Calculations on a substrate-free Hf$_{0.5}$Zr$_{0.5}$O$_{2}$ film 8 cation layers thick, cut parallel to the (110) plane of the monoclinic P21/c crystal (Hf and Zr in alternate planes, with 2 × (O replaced by 2 F) on each face per 38 Å² cell) with r2SCAN on r2SCAN+rVV10 geometries (remark: not checked against measurements) yield a surface energy σ (mean of both faces, relative to the crystal and free HF and H2O at 0 K) of -0.40 J m-2, a relative energy ΔE with the bulk m-phase (P21/c) and isolated HF and H$_{2}$O at 0 K as reference states of -118.4 meV per cation, a polymorph energy of the bulk from which the slab was cut, measured from the monoclinic (P21/c) bulk of 0.3 meV per cation, a reaction energy ΔE$_{r}$ of the pristine film with HF, releasing H$_{2}$O, per O replaced by 2 F (negative if favourable) of -2.353 eV and a magnitude of the vacuum-level step across the film of 0.07 eV.
With PBEsol on r2SCAN+rVV10 geometries, we obtain for a free-standing (110) film of 8 cation layers cut from monoclinic (P21/c) ZrO2 (with 1 × (3 O replaced by 2 N) on each face per 39 Å² cell) (remark: not checked against measurements) a surface energy σ (mean of both faces, relative to the crystal and free NH3 and H2O at 0 K) of 3.22 J m-2, a relative energy ΔE with the bulk m-phase (P21/c) and isolated NH$_{3}$ and H$_{2}$O at 0 K as reference states of 968.0 meV per cation, an energy of the substituted film plus released H$_{2}$O minus that of the bare film plus consumed NH$_{3}$, per 3 O replaced by 2 N of 4.443 eV and a magnitude of the vacuum-level step across the film of 0.01 eV.
Calculations on a substrate-free HfO$_{2}$ film 5 cation layers thick, cut parallel to the (111) plane of the monoclinic P21/c crystal (at -3% biaxial strain, bare) with one-shot HSE06 on r2SCAN+rVV10 orbitals and geometries (remark: not checked against measurements) yield a surface energy σ (mean of both faces, relative to the equally strained crystal) of 1.21 J m-2, an E − E$_{bulk}$(monoclinic P21/c, unstrained) of 430.8 meV per cation and a relative energy of the identically strained bulk counterpart (unstrained monoclinic P21/c bulk taken as zero) of 84.3 meV per cation.